First-principles data

## clean Ru(0001) surface, tris(acetylacetonato)ruthenium adsorbed on a full inhibitor layer of acetic acid (bound by AcOH → C2H3O2* + ½ H2; 7.6 per nm²), surface cell area 1.57 nm²
optB88-vdW//r2SCAN+rVV10 results
remark: not checked against measurements
molecular adsorption energy (negative if bound): -0.87 eV

## TiN(100) (clean surface), bis(ethylcyclopentadienyl)ruthenium adsorbed on a full inhibitor layer of pentanenitrile (bound by BuCN → C5H8N* + ½ H2; 2.8 per nm²), surface cell area 1.78 nm²
r2SCAN+rVV10 results
remark: not checked against measurements
molecular adsorption energy (negative if bound): -0.86 eV

## clean Cu(111) surface, Si(NCO)4 adsorbed on a full inhibitor layer of butanethiol (bound by BuSH → C4H9S* + ½ H2; 6.1 per nm²), less one molecule per cell,, surface cell area 1.48 nm²
rev-vdW-DF2//r2SCAN+rVV10 results
remark: not checked against measurements
molecular adsorption energy (negative if bound): -0.60 eV

## OH-terminated amorphous HfO2 (6.7 OH nm⁻²), (cyclopentadienyl)tris(dimethylamido)hafnium adsorbed on a full inhibitor layer of benzotriazole (bound by benzotriazole + OH* → C6H4N3* + H2O; 4.2 per nm²), surface cell area 1.19 nm²
optB88-vdW//r2SCAN+rVV10 results
remark: not checked against measurements; one patch of a glass that a learned potential made
molecular adsorption energy (negative if bound): -1.19 eV

## clean W(110) surface, ZrCl4 adsorbed on a full inhibitor layer of aniline (bound by aniline → C6H6N* + ½ H2; 2.7 per nm²), surface cell area 1.48 nm²
optB88-vdW//r2SCAN+rVV10 results
remark: not checked against measurements
molecular adsorption energy (negative if bound): -0.80 eV

## methylated amorphous SiO2 (a model of SiOCH), with 2.8 Si-CH3 and 1.4 OH per nm², Si(NCO)4 adsorbed, 1.45 nm² cell
r2SCAN+rVV10 results
remark: not checked against measurements; one patch of a glass that a learned potential made; the slab may have a lower form
molecular adsorption energy (negative if bound): -0.93 eV